Computed values

## ScFe5Ga7 (space group Cm), neutral iron vacancy (next to 4 Fe and 6 Ga), 26-site supercell
HSE06 results
D(E) averaged from about 0.4 eV below to about 0.4 eV above E_F: 0.265 states/eV per atom
spin polarisation near the Fermi level: -15.80 %
net spin magnetic moment per cell: 22.84 Bohr magnetons
largest local spin magnetic moment μ_spin: 2.989 Bohr magnetons